First-principles data

Calculations on an O atom (bonded to 2 Ga and 1 Zn; 2.89 Å from the defect) at an O vacancy holding one H (charge -1; as H on metal; the missing O was bonded to 1 In, 2 Ga and 1 Zn; nearest metals Ga at 1.9 Å, Ga at 2.2 Å, In at 2.3 Å, Ga at 2.9 Å and Zn at 3.0 Å) in low-density amorphous InGaZnO4 (4.75 g/cm³) with HSE06 on r²SCAN geometries (remark: such values missed their lab check; a learned potential made the glass; metals trap two of the electrons, and in HSE06 such forms are almost never as stable as charge +1) yield a ¹⁷O NMR quadrupolar coupling parameter C_Q of 4.98 MHz.